Calculations on a Ca substitutional on Y in LaYPd₆ (P4/mmm, #123) (1/4 substitution) with GGA-PBEsol (remark: doubtful) yield a substitution energy of 1.64 eV.
With HSE, we obtain for a Pt substitutional on Ni in Y₂NiGe₃ (P6/mmm, #191) (1/4 substitution) a substitution energy of -0.87 eV.